{"compound": "a parallel bilayer of MoS2 in AbA BcB stacking", "system": "under a vertical pressure of 8 GPa, sites lettered from the bottom, anions in capitals", "method": "r2SCAN+rVV10", "remark": "not checked against measurements", "areal density of electrons transferred from the bottom to the top layer [×10¹² cm⁻²]": 5.51}
{"compound": "reaction MoCp(NO)* → Mo(NO)* + (Cp)* on Mo(110)", "method": "optB88-vdW//rev-vdW-DF2", "remark": "this method puts whole depositions too far uphill; a ligand is bound by another atom than usual", "ΔrE for separately adsorbed species [eV]": 0.20}
{"compound": "amorphous Si3N4 with 4.3 NH2 and 4.3 NH per nm², carrying the product of N-H* + RuCp2 → N-Ru(C5H5)* + CpH", "system": "H2 adsorbed, 1.16 nm² cell, gas at 10 Pa", "method": "transition-state theory on rev-vdW-DF2//r2SCAN+rVV10", "remark": "not checked against measurements; one patch of a glass that a learned potential made; the reference surface relaxed to a lower form; the slab has a lower form", "log10(θ) at adsorption-desorption equilibrium for the intact molecule, 250 °C, reactions ignored": -8.3}
{"compound": "pristine AlN(10-10)", "system": "surface N atom (bonded to 3 Al, and to Al of the adsorbate; 0.2 Å above the adsorbate-free surface's top heavy atom; one of 2 alike) beside reacted AlMe2Cl (split into CH3AlCl (on Al and N) and CH3 (on Al)), coverage 1.08 per nm²", "method": "r2SCAN ΔSCF on r2SCAN+rVV10 geometries", "remark": "its lab check passed, but had no case like this; other products may be lower", "BE(N 1s) relative to E_vac of the surface prior to adsorption (single-line experimental calibration) [eV]": 401.28, "N 1s chemical shift referenced to the substrate's own N 1s line [eV]": 0.18, "initial-state term of ΔEB(N 1s) relative to the substrate line [eV]": 0.22, "N 1s XPS shift due to final-state effects, measured from the substrate's own peak [eV]": -0.04}